First-principles data

freestanding anatase (I41/amd) TiO2 (112) slab with 6 cation layers, bare
functional: HSE06 on r2SCAN+rVV10 geometries
remark: not checked against measurements; these methods wrongly put other TiO2 phases below rutile
energy relative to bulk rutile (P42/mnm): 172.8 meV per cation
energy of the bulk counterpart above bulk rutile (P42/mnm): -91.7 meV per cation